DFT results

Calculations on a surface Ta atom (bonded to 5 N, and to O of the adsorbate; 0.5 Å below the adsorbate-free surface's top heavy atom) beside reacted H2O (split into OH (on Ta) and H (on N)) on bare cubic TaN(100), distorted (coverage 0.65 per nm²) with r2SCAN on r2SCAN+rVV10 geometries (remark: the thin slab distorts; the surface is metastable, as it has a lower form; other products may be lower) yield a Bader charge of Ta (ground state) of 2.27 e and a Bader charge of Ta (with the core hole, counting its charge) of 1.78 e.